Simulation summary

Compound & Space group & Theory & Electron density-of-states effective mass [mₑ] & Lightest principal electron mass [mₑ] & Electron effective mass in the heaviest direction [mₑ] & Energy separation to the next conduction band at the CBM [eV] & Hole density-of-states effective mass [mₑ] & Hole effective mass in the lightest direction [mₑ] \\
\hline
Bi$_2$Mn$_2$Sr & P$\bar{3}$m1, #164 & r²SCAN & 2.29 & 0.65 & 1.59 & 0.80 & 0.79 & 0.29 \\